Computed values

* NaInSiS₄ [Cmcm, No. 63]: DFT (r2SCAN) closest Si–S contact distance 2.13 Å, closest In–S contact distance 2.47 Å, closest Na–S contact distance 2.86 Å
* EuCuCmTe₃ [Cmcm, No. 63]: r2SCAN+rVV10 closest Cu–Te contact distance 2.63 Å, minimum Cm–Te interatomic distance 3.08 Å, closest Eu–Te contact distance 3.28 Å
* CsRbCdH4 [Cmcm]: DFT (r2SCAN) closest Cd–H contact distance 1.82 Å, closest Cs–H contact distance 2.95 Å, closest Rb–H contact distance 3.01 Å
* Zn2Ti2SnO7 [Cmcm]: DFT (r2SCAN) closest Ti–O contact distance 1.79 Å, closest Zn–O contact distance 1.95 Å, closest Sn–O contact distance 2.17 Å
* magnesium nickel rhodium nitride (MgNi₂RhN) [P4/mmm, No. 123]: DFT (r2SCAN) closest Ni–N contact distance 1.88 Å, closest Rh–N contact distance 2.04 Å, closest Mg–Rh contact distance 2.66 Å
* intermetallic Pt₂AgZn₃ [P4/mmm, No. 123]: DFT (r2SCAN) closest Pt–Zn contact distance 2.64 Å, closest Ag–Zn contact distance 2.81 Å
* strontium iridium germanide (Sr₂Ir₅Ge₄) [Fmmm, No. 69]: DFT (r2SCAN) closest Ir–Ge contact distance 2.44 Å, closest Sr–Ge contact distance 3.31 Å
* intermetallic CaMgPd₄Sn₂ [R3̄m, No. 166]: DFT (r2SCAN) closest Mg–Pd contact distance 2.59 Å, closest Pd–Sn contact distance 2.73 Å, closest Ca–Pd contact distance 3.01 Å
* intermetallic Hf₂V₃Mn [R3̄m, No. 166]: DFT (r2SCAN) closest V–Mn contact distance 2.56 Å, closest Hf–V contact distance 2.99 Å
* barium bismuth rhodium oxide (Ba₃BiRh₂O₉) [P3̄m1, No. 164]: DFT (r2SCAN) closest Rh–O contact distance 1.97 Å, closest Bi–O contact distance 2.24 Å, closest Ba–O contact distance 2.89 Å
* La₄As₃Se [I4/mmm, No. 139]: r2SCAN+rVV10 closest La–As contact distance 3.03 Å, closest La–Se contact distance 3.07 Å
* iridium gold boride (Ir₄Au₂B₃) [Amm2, No. 38]: DFT (r2SCAN) closest Ir–B contact distance 2.11 Å, first-neighbor distance r(Au–Au) 2.81 Å
* RbKVSe₂S [C2/m, No. 12]: r2SCAN+rVV10 closest V–S contact distance 2.23 Å, closest V–Se contact distance 2.27 Å, closest K–Se contact distance 3.24 Å, closest Rb–Se contact distance 3.46 Å
* C₇H₂AgI₃O₂ [P2₁/c, No. 14]: r2SCAN+rVV10 closest H–C contact distance 1.08 Å, closest C–O contact distance 1.25 Å, first-neighbor distance r(C–C) 1.39 Å, closest C–I contact distance 2.10 Å, closest Ag–O contact distance 2.23 Å
* C₁₀H₁₈Cl₂O₂ [P2₁, No. 4]: r2SCAN+rVV10 closest H–O contact distance 0.98 Å, closest C–H contact distance 1.09 Å, closest C–O contact distance 1.43 Å, first-neighbor distance r(C–C) 1.52 Å, closest C–Cl contact distance 1.80 Å
* intermetallic Nb₂W₆Mo₃ [C2/m, No. 12]: DFT (r2SCAN) closest W–Mo contact distance 2.72 Å, first-neighbor distance r(W–W) 2.72 Å, first-neighbor distance r(Mo–Mo) 2.76 Å, first-neighbor distance r(Nb–Nb) 2.76 Å
* gallium aluminum chromium sulfide (Ga₂AlCrS₆) [C2/c, No. 15]: DFT (r2SCAN) closest Ga–S contact distance 2.25 Å, closest Al–S contact distance 2.38 Å, closest Cr–S contact distance 2.39 Å
* intermetallic BaLa₅In₃ [P6̄2m, No. 189]: DFT (r2SCAN) closest La–In contact distance 3.22 Å, first-neighbor distance r(La–La) 3.28 Å, first-neighbor distance r(Ba–Ba) 3.60 Å
* HfZr₂NiRu₂Al₃ [Amm2, No. 38]: DFT (r2SCAN) closest Ni–Al contact distance 2.43 Å, closest Ru–Al contact distance 2.72 Å, closest Hf–Ru contact distance 2.73 Å, closest Zr–Ru contact distance 2.75 Å
* HfZn8 [I4/mmm]: DFT (r2SCAN) first-neighbor distance r(Zn–Zn) 2.61 Å, closest Hf–Zn contact distance 2.82 Å
* intermetallic Ti₅CrRu₆ [Immm, No. 71]: DFT (r2SCAN) closest Ti–Ru contact distance 2.60 Å, closest Cr–Ru contact distance 2.65 Å
* intermetallic Zr₂Rh₂Au [P4/mbm, No. 127]: DFT (r2SCAN) closest Zr–Rh contact distance 2.64 Å, closest Rh–Au contact distance 2.88 Å
* hafnium tantalum germanide (Hf₃Ta₂Ge₃) [P6₃/mcm, No. 193]: DFT (r2SCAN) closest Hf–Ge contact distance 2.70 Å, first-neighbor distance r(Ta–Ta) 2.70 Å
* Sc4Pt7Si2 [Pbam]: DFT (r2SCAN) closest Pt–Si contact distance 2.38 Å, closest Sc–Pt contact distance 2.77 Å, closest Sc–Si contact distance 2.83 Å
* intermetallic Mn₂Co [Pnma, No. 62]: DFT (r2SCAN) closest Mn–Co contact distance 2.47 Å
* Sr₆Sn₂ON [Fm3̄m, No. 225]: r2SCAN+rVV10 closest Sr–N contact distance 2.56 Å, closest Sr–O contact distance 2.60 Å, closest Sr–Sn contact distance 3.65 Å
* CeThO4 [P4/mmm]: DFT (r2SCAN) closest Ce–O contact distance 2.38 Å, closest Th–O contact distance 2.41 Å
* C₈H₈B₂F₄ [P2₁/c, No. 14]: r2SCAN+rVV10 closest C–H contact distance 1.09 Å, closest B–F contact distance 1.33 Å, first-neighbor distance r(C–C) 1.39 Å
* cesium lanthanum plutonium selenide (Cs₂LaPuSe₄) [P2/m, No. 10]: r2SCAN+rVV10 closest Pu–Se contact distance 2.96 Å, closest La–Se contact distance 3.02 Å, closest Cs–Se contact distance 3.58 Å
* BaPt3P [P4/nmm]: DFT (r2SCAN) closest Pt–P contact distance 2.30 Å, closest Ba–Pt contact distance 3.08 Å
* CaLa₂GeO₆ [R3̄, No. 148]: DFT (r2SCAN) closest Ge–O contact distance 1.91 Å, closest Ca–O contact distance 2.26 Å, closest La–O contact distance 2.39 Å
* Ir3Te4Se2 [C2/m]: DFT (r2SCAN) closest Ir–Se contact distance 2.56 Å, closest Ir–Te contact distance 2.60 Å